Computed values

formula	space group	system	theory	remark	result
Cu	Fm-3m	Ir randomly substituted for Cu, c = 2.9/100 per lattice site	LDA on PBEsol geometries	-	density of states at the Fermi level 0.31 states/(eV atom)
RhAl	Pm-3m	Ti randomly substituted for Al, Al-site fraction 12%, overall site fraction 6.1/100	r²SCAN on PBEsol geometries	-	density of states at the Fermi level 0.35 states/(eV atom)
Mo	Im-3m	Ag randomly substituted for Mo, c = 3.0/100 per lattice site	r²SCAN on PBEsol geometries	-	density of states at the Fermi level 0.54 states/(eV atom)
W	Im-3m	free-standing 1.12 nm thick (110) film, 5 atomic layers, with 7 F atoms/nm² adsorbed in an ordered layer on the top face	PBEsol + non-self-consistent spin-orbit coupling on rescaled r²SCAN geometries	-	Fermi-level DOS normalized per conductor atom 0.612 states/(eV atom)
Ta₇₂Al₁₈N₁₀ (amorphous)	-	from a melt-quench simulation	LDA on PBEsol geometries	a learned potential made the glass	density of states at the Fermi level 0.65 states/(eV atom)
ZrN	Fm-3m	unsupported nanowire of diameter 0.62 nm with its axis along [111], made, 20 atoms per unit cell, composition Zr₁₀N₁₀	PBEsol on rescaled r²SCAN geometries	-	smearing-broadened DOS(EF) for an in-gap Fermi level 0.151 states/(eV atom)
amorphous Mo60Si15C25	-	melt-quenched	LDA on PBEsol geometries	some light atoms bonded to each other; a learned potential made the glass	density of states at the Fermi level 0.55 states/(eV atom)
Ti₃₆Si₅₄C₁₀ (amorphous)	-	from a melt-quench simulation	LDA on PBEsol geometries	some light atoms bonded to each other; a learned potential made the glass	density of states at the Fermi level 0.51 states/(eV atom)